DFT results

| Compound | Space group | System | Theory | S (600 K, doping 1e+18 cm⁻³) [uV/K] | S (600 K, doping 1e+19 cm⁻³) [uV/K] | S (600 K, doping 1e+20 cm⁻³) [uV/K] | S (600 K, doping 1e+21 cm⁻³) [uV/K] |
|---|---|---|---|---|---|---|---|
| CuSrAs | P63/mmc, No. 194 | electron transport | HSE06 with spin–orbit coupling | -264 | -470 | -282 | -111 |